DFT results

Within r²SCAN, an ordered substitutional alloy with Ge occupying 1/16 of the Si sites in silicon (Si) (No. 227) (charge-neutral Si₁₅Ge cell with F4̄3m symmetry, sheared on the (111) plane in the [112̄] direction, remaining stresses relaxed to zero) is found to have a shortest Si-Ge distance (among the unstrained crystal's neighbours, at the highest stress) of 2.38 Å, a longest Si-Ge distance (among the unstrained crystal's neighbours, at the highest stress) of 2.48 Å, a shortest Si-Si distance (among the unstrained crystal's neighbours, at the highest stress) of 2.33 Å and a longest Si-Si distance (among the unstrained crystal's neighbours, at the highest stress) of 2.43 Å.